PBEsol + dilute-defect thermodynamics gives an additional atom of titanium in titanium trialuminide (Al₃Ti) (space group I4/mmm) (on the Al sublattice, displacing the host Al, D0_22 type) (remark: not checked against measurements; a host atom left its site as it relaxed; may not be converged with the cell's size) an E_f,eff (low T, stoichiometric composition) of 4.15 eV.